First-principles data

Sr2Rh2Al (space group C2/c) by r2SCAN → volume 23.1 Å³/atom
zircon-type ScAsO4 (space group I41/amd) by the RPA on formation and cohesion (on r²SCAN's orbitals) (remark: from grey As) → formation energy by the RPA -2.56 eV per atom
TlBiSe2 (space group R-3m), start: HSE06 by G₀W₀@HSE06 with spin-orbit coupling → margin of the class by G0W0 0.06 eV, inversion energy by G0W0 (negative if inverted) 0.06 eV
TiIrO4 (space group Cmmm) by r2SCAN → formation energy -2.07 eV/atom
K2Sr3I8 (space group C2/m), start: HSE06 by G₀W₀@HSE06 → least direct gap by G0W0 from HSE06 6.68 eV, excess of the least direct gap over the band gap by G0W0 from HSE06 0.03 eV
Cu2Ga2Te3Se (space group C2) by r2SCAN → net magnetic moment 0.00 μB/atom
Li3Mg5GeSb3 (space group R3m) by r2SCAN → shear modulus 33 GPa, Young's modulus 78 GPa
Fe6CoSi (space group P4/mmm) by r2SCAN → net magnetic moment 2.12 μB/atom